First-principles data

Q: What does SevenNet-0+D3(BJ) (machine-learned potential) give for O12 Sn1 Sr4 Zr3 in P4/m (remark: doubtful: the cell and its end members may not have kept one structure)?
A: The mixing energy relative to SrSnO3 and SrZrO3 in the I4/mcm structure is -10.01 meV atom⁻¹.

Q: What does DFT (PBEsol) give for O6 Sn1 Sr2 Zr1 in I4/m (remark: doubtful: it includes the strain energy of another functional's geometry)?
A: The mixing energy relative to SrSnO3 and SrZrO3 in the I4/mcm structure is -20.95 meV atom⁻¹.